* (001)-oriented polar orthorhombic ZrO₂ (space group Pca2_1) between short-circuited (111)-oriented platinum electrodes, 8 cation planes thick, fcc Pt strained to fit the film, abrupt single-domain model, polarization counted from cubic fluorite, planes counted from the interface that the polarization points away from: r2SCAN+rVV10 (remark: not checked against measurements; the electrode is strained by up to 5.3%; an electrode reconstructed) average cation charge from Bader analysis in cation layer 1 2.63 e, average cation charge from Bader analysis in cation layer 2 2.68 e, average cation charge from Bader analysis in cation layer 3 2.68 e, average cation charge from Bader analysis in cation layer 4 2.68 e, average cation charge from Bader analysis in cation layer 5 2.68 e, average cation charge from Bader analysis in cation layer 6 2.68 e
* (001)-oriented polar orthorhombic Hf₀.₅Zr₀.₅O₂ (space group Pca2_1) between short-circuited (110)-oriented molybdenum electrodes, 8 cation planes thick, ordered alloy, bcc Mo strained to fit the film, abrupt single-domain model, polarization counted from cubic fluorite, with 1/2 O removed and 1/2 F added for each outermost cation at its top interface, polarized away from the top interface, planes counted from the interface that the polarization points away from: r2SCAN+rVV10 (remark: not checked against measurements) average cation charge from Bader analysis in cation layer 1 2.44 e, average cation charge from Bader analysis in cation layer 2 2.67 e, average cation charge from Bader analysis in cation layer 3 2.67 e, average cation charge from Bader analysis in cation layer 4 2.67 e, average cation charge from Bader analysis in cation layer 5 2.67 e, average cation charge from Bader analysis in cation layer 6 2.67 e
* (0001)-oriented wurtzite-type AlN between Hf(0001) electrodes at zero bias, 8 cation planes thick, hcp Hf strained to fit the film, single domain, planes counted from the interface that the polarization points away from: r2SCAN+rVV10 (remark: not checked against measurements; an interface reacted) average cation charge from Bader analysis in cation layer 1 0.22 e, average cation charge from Bader analysis in cation layer 2 2.40 e, average cation charge from Bader analysis in cation layer 3 2.40 e, average cation charge from Bader analysis in cation layer 4 2.40 e, average cation charge from Bader analysis in cation layer 5 2.40 e, average cation charge from Bader analysis in cation layer 6 2.40 e
* (111)-oriented polar orthorhombic ZrO₂ (space group Pca2_1) between short-circuited (0001)-oriented ruthenium electrodes, 6 cation planes thick, hcp Ru strained to fit the film, abrupt single-domain model, polarization counted from cubic fluorite, polarized from bottom to top, with one O vacancy in the outermost layer at the bottom interface, one per 46 Å², neutral cell, planes counted from the interface that the polarization points away from: r2SCAN+rVV10 (remark: not checked against measurements) average cation charge from Bader analysis in cation layer 1 2.50 e, average cation charge from Bader analysis in cation layer 2 2.68 e, average cation charge from Bader analysis in cation layer 3 2.68 e, average cation charge from Bader analysis in cation layer 4 2.68 e, average cation charge from Bader analysis in cation layer 5 2.68 e, average cation charge from Bader analysis in cation layer 6 2.52 e